Calculated properties

compound & symmetry & case & method & remark & K_0 [GPa] & expt. \\
\hline
HgCd2Te3 & P3m1, No. 156 & - & DFT (LDA) & - & 45 & - \\
SnHfTe4 & P-3m1, No. 164 & - & PBE+D3(BJ) & - & 31 & - \\
ZnGeAs2 & P-4m2, No. 115 & - & SevenNet-0 (machine-learned potential) & - & 58 & - \\
SiGe & Cm & - & Tersoff (force field) & - & 86 & - \\
InB2Sb3 & Imm2, No. 44 & - & PET-MAD-S 1.6 (machine-learned potential) & - & 74 & - \\
HgZnAc2 & Fm-3m, No. 225 & - & PET-OMat-S (machine-learned potential) & - & 41 & - \\
Ga6SbPSe4 & C2/m, No. 12 & - & PET-MAD-S 1.6 (machine-learned potential) & - & 58 & - \\
LiY3Pd2Mg2 & R-3m & - & PET-OMat-S (machine-learned potential) & - & 43 & - \\
SnSi3 & P3m1, No. 156 & - & DFT-r2SCAN & - & 77 & - \\
SnIn2SiO7 & Cm, No. 8 & - & SevenNet-l3i5 (machine-learned potential) & - & 106 & - \\
Hg5S3Se2 & I-4m2, No. 119 & on the lattice of Cd5S3Se2 & PET-OMat-S (machine-learned potential) & - & 53 & - \\
PbLi2O2 & C2/c, No. 15 & - & WC & - & 41 & - \\
Hg2Cd2S3Te & P3m1, No. 156 & - & MACE-MPA-0 (machine-learned potential) & - & 41 & - \\
WS3 & Pm-3m & - & WC & - & 103 & - \\
SnNbSr2O6 & P4/mmm, No. 123 & - & SevenNet-l3i5 (machine-learned potential) & - & 148 & - \\
Cd5ZnS5Se & P31m & - & DFT-PBEsol & - & 62 & - \\
stannite Cu2ZnGeSe4 & I-42m & - & DFT-PBEsol & - & 70 & - \\
InCo2CuO4 & C2/m, No. 12 & - & PET-OMat-S (machine-learned potential) & - & 148 & - \\
MgP2O6 & P42/mnm & - & DFT-PBEsol & - & 242 & - \\
VNbN2 & P3m1, No. 156 & - & PET-OMat-S (machine-learned potential) & - & 216 & - \\
KAg2NbS4 & I-42m & - & PET-OMAD-S (machine-learned potential) & doubtful: it relaxed to a cell whose proportions differ from the given one's by over 8% & 36 & - \\
TaWC & P3m1 & - & PET-OMat-S (machine-learned potential) & - & 269 & - \\
Rh & Fm-3m, No. 225 & - & DFT-PBEsol & - & 296 & bulk modulus = 270.4 GPa (298 K, isothermal) \\
HfSi5C5Sn & P3m1 & - & PET-OMat-S (machine-learned potential) & - & 153 & - \\